Q: What does MACE-MPA-0 (machine-learned potential) give for Mo<sub>3</sub>RuCo<sub>2</sub>Si<sub>3</sub> (space group P3m1, no. 156) (remark: without LO-TO splitting)?
A: The highest phonon wavenumber at q = 0 (without LO–TO splitting) is 302 cm^-1.

Task: estimate the LDA result for RhIn<sub>4</sub> (space group P4/mmm, no. 123) (remark: without LO-TO splitting).
Answer: highest phonon wavenumber at q = 0 (without LO–TO splitting) 195 cm^-1

Q: What does PET-OMat-S (machine-learned potential) give for MnRh<sub>2</sub>Al<sub>3</sub> (space group P4/mmm, no. 123) (remark: without LO-TO splitting)?
A: The highest phonon wavenumber at q = 0 (without LO–TO splitting) is 381 cm^-1.

Q: What does PBEsol give for Y<sub>3</sub>Ru<sub>2</sub>Zn (space group P4/mmm, no. 123) (remark: without LO-TO splitting)?
A: The highest phonon wavenumber at q = 0 (without LO–TO splitting) is 214 cm^-1.

Task: estimate the SevenNet-0 (machine-learned potential) result for ScTiNi (space group P-62m, no. 189) (remark: without LO-TO splitting).
Answer: highest phonon wavenumber at q = 0 (without LO–TO splitting) 228 cm^-1

Task: estimate the MACE-MPA-0 (machine-learned potential) result for ZrIrCoZn (space group F-43m, no. 216) (remark: without LO-TO splitting).
Answer: highest phonon wavenumber at q = 0 (without LO–TO splitting) 213 cm^-1

Task: estimate the PBEsol result for NiAuSn<sub>6</sub> (space group R-3, no. 148) (remark: without LO-TO splitting).
Answer: highest phonon wavenumber at q = 0 (without LO–TO splitting) 234 cm^-1

Task: estimate the PET-OMat-S (machine-learned potential) result for La<sub>2</sub>Pd<sub>6</sub>Al (space group R-3m, no. 166) (remark: without LO-TO splitting).
Answer: highest phonon wavenumber at q = 0 (without LO–TO splitting) 371 cm^-1

Q: What does PBEsol give for Mg<sub>6</sub>RhAg (space group I4/mmm, no. 139) (remark: without LO-TO splitting)?
A: The highest phonon wavenumber at q = 0 (without LO–TO splitting) is 267 cm^-1.

Q: What does PET-OMat-S (machine-learned potential) give for Ta<sub>5</sub>Mo (space group P4/mmm, no. 123) (remark: without LO-TO splitting)?
A: The highest phonon wavenumber at q = 0 (without LO–TO splitting) is 201 cm^-1.

Task: estimate the PBEsol result for Hf<sub>4</sub>AlP (space group P4/mcc, no. 124) (remark: without LO-TO splitting).
Answer: highest phonon wavenumber at q = 0 (without LO–TO splitting) 410 cm^-1

Task: estimate the PBEsol result for Nb<sub>5</sub>Mo<sub>4</sub>Fe (space group P4/mmm, no. 123) (remark: without LO-TO splitting).
Answer: highest phonon wavenumber at q = 0 (without LO–TO splitting) 260 cm^-1

Q: What does SevenNet-0 (machine-learned potential) give for BaSrPt (space group P3m1, no. 156) (remark: without LO-TO splitting)?
A: The highest phonon wavenumber at q = 0 (without LO–TO splitting) is 100 cm^-1.

Task: estimate the r2SCAN result for Na<sub>2</sub>CdGeO<sub>4</sub> (space group I-4, no. 82) (remark: without LO-TO splitting).
Answer: highest phonon wavenumber at q = 0 (without LO–TO splitting) 740 cm^-1

Task: estimate the r2SCAN result for Fe5Pt4Pd (space group P4/mmm) (remark: without LO-TO splitting).
Answer: highest phonon wavenumber at q = 0 (without LO–TO splitting) 259 cm^-1

Q: What does PBEsol give for Ba<sub>2</sub>HgO<sub>2</sub>Br<sub>2</sub> (space group C2/m, no. 12) (remark: without LO-TO splitting)?
A: The highest phonon wavenumber at q = 0 (without LO–TO splitting) is 580 cm^-1.